DFT results

Crystal	Symmetry	Case	Theory	Remark	Result
Ti2NiAl5	P2	at 4 GPa	MACE-MPA-0 (machine-learned potential)	-	average volume per atom 14.9 Å^3/atom
L12 NbRu3	Pm-3m, #221	-	DFT (PBE)	-	average DOS within approximately ±0.2 eV of the Fermi level 1.152 states/eV per atom; average Fermi velocity 4.762 10⁵ m/s
hexagonal tungsten molybdenum oxide WMoO4	P-6m2, #187	-	HSE06@PBE	-	calculated bandgap energy 1.22 eV
In3GaSbAs3	Pmm2	+2% biaxial strain in the (001) plane	TPSS	-	average volume per atom 29.9 Å^3/atom
trigonal Bi8Se3S	P3m1, #156	uniaxial ε_[0001] = +2.4%, ε_⊥ = 0	PW91	-	average DOS within approximately ±0.4 eV of the Fermi level 0.442 states/eV per atom
CaAgGaSb2	P3m1	-1% biaxial strain in the (10-10) plane	SevenNet-0 (machine-learned potential)	-	average volume per atom 27.6 Å^3/atom
WPN3	Amm2	-	TPSS	doubtful	average DOS within approximately ±0.2 eV of the Fermi level 0.099 states/eV per atom
tetragonal lead zirconium tin oxide Pb2ZrSnO6	I4mm, #107	-	SevenNet-l3i5 (machine-learned potential)	without LO-TO splitting	highest Γ-point phonon frequency 746 1/cm
orthorhombic KCNTe	Pbcm, #57	-	PET-OMAD-S (machine-learned potential)	-	min. optical phonon freq. at Γ (imag. as negative) 42.28 1/cm
orthorhombic ScVW intermetallic	Imma, #74	-	revPBE	-	average DOS within approximately ±0.2 eV of the Fermi level 1.660 states/eV per atom; electron spin polarization in an energy window around E_F -14.04 %; largest atomic spin magnetic moment 0.494 μ_B
trigonal indium aluminum phosphide InAlP2	P3m1, #156	-	DFT (PBE)	-	bulk modulus B_0 70 GPa
trigonal Sr3GeTe	P3m1, #156	-	MACE-MPA-0 (machine-learned potential)	-	average volume per atom 37.4 Å^3/atom
orthorhombic PdAuSn8 intermetallic	C222, #21	under biaxial strain of +0.8% in the (010) plane	DFT (PBEsol)	-	average volume per atom 24.3 Å^3/atom
Zn2SeTe	P2	-1.2% biaxial strain in the (100) plane	DFT (PBEsol)	-	maximum first-shell bond length around tellurium 2.663 angstrom; relative change in the (100) interplanar spacing 1.040 %
TaTiO4	P-421m	-	PET-OMat-S (machine-learned potential)	without LO-TO splitting	highest Γ-point phonon frequency 727 1/cm
tetragonal calcium strontium manganese oxide CaSrMn2O6	P4/mmm, #123	-	DFT-LDA	not the ground state	E_form -2.71 eV/atom
rhombohedral scandium indium aluminum nitride Sc2InAlN4	R3m, #160	ordered, space group R3m, 30% unlike pairs	DFT (PBEsol)	-	electron band mass 0.54 m0
hexagonal indium gallium aluminum oxide In2GaAlO6	P-6m2, #187	-	DFT (PBEsol)	-	E_form -2.10 eV/atom
Ga3PAs2	Pmm2	-	DFT (PBEsol)	-	maximum first-shell bond length around phosphorus 2.381 angstrom
tetragonal BeGeP2	I-42d, #122	uniaxial strain ε = -3% along [001]	DFT (PBEsol)	-	min. optical phonon freq. at Γ (imag. as negative) 128.5 1/cm
cubic KLaHfTiO6	F-43m, #216	at 9 gigapascals	DFT (PBEsol)	-	electron band mass 0.57 m0
monoclinic magnesium zirconium trioxide	Cm, #8	under biaxial strain of -2.4% in the (001) plane	CHGNet 0.3.0 (machine-learned potential)	-	E(ε) − E(0) 9.198 meV/atom; mean in-plane stress σ_∥ (positive = tensile) -4.991 GPa
orthorhombic VGeSi	Fdd2, #43	uniaxial strain ε = +1.5% along [100]	DFT (PBEsol)	-	calculated bandgap energy 0.00 eV
gallium monoarsenide	-	under biaxial strain of +1% in the (001) plane	DFT (PBE)	-	min. optical phonon freq. at Γ (imag. as negative) 252.0 1/cm
trigonal magnesium cadmium zinc oxide Mg4CdZnO6	P-3m1, #164	uniaxial strain ε = -2% along [11-20]	DFT (PBEsol)	-	calculated direct band gap 2.120 eV
trigonal Al6PAs2Sb3	P3m1, #156	-	DFT (r2SCAN)	-	Debye temperature from elastic constants 353.8 K
trigonal thallium gold oxide TlAu3O2	P-3m1, #164	-	MACE-MPA-0 (machine-learned potential)	doubtful: it relaxed to a cell whose proportions differ from the given one's by over 8%	average volume per atom 23.8 Å^3/atom
Cd2AsI	-	two-dimensional crystal, using the Cd2AsBr cell parameters	hybrid DFT (HSE06)	doubtful	E_vac − E_VBM 4.69 eV
hexagonal chromium vanadium sulfide CrVS4	P-6m2, #187	-	rev-vdW-DF2	-	calculated bandgap energy 0.00 eV
orthorhombic cobalt nickel silicide CoNi3Si8	Pmmm, #47	under biaxial strain of -1.5% in the (001) plane	PET-OMat-S (machine-learned potential)	-	E(ε) − E(0) 4.082 meV/atom; mean in-plane stress σ_∥ (positive = tensile) -3.433 GPa
monoclinic hafnium titanium vanadium nitride Hf2Ti3VN6	Cm, #8	-	DFT (r2SCAN)	-	average DOS within approximately ±0.4 eV of the Fermi level 0.389 states/eV per atom
Ga2Al2N3As	P3m1	-2% uniaxial strain along [11-20]	PBE+D4	-	average volume per atom 13.1 Å^3/atom